Computed values

When the (11-20) surface of KYO2 (space group P63/mmc) (6.9 Å film) is calculated with r2SCAN+D3(BJ), the calculated min. direct gap is 2.667 eV.

We ran HISS on the (10-10) surface plane of 2H delafossite AgAlO2 (5.0 Å thick film) and found that its calculated min. direct gap is 4.819 eV.

We ran vdW-DF3-opt2 on the (100) surface plane of GeTe (space group P4/m) (11.1 Å thick film) and found that its calculated min. direct gap is 0.833 eV.

We ran r2SCAN+D3(BJ) on a two-dimensional crystal of NaH2I (space group P2_1/m) (2 monolayers) (remark: doubtful: the cell may not be fully relaxed) and found that its calculated min. direct gap is 5.332 eV.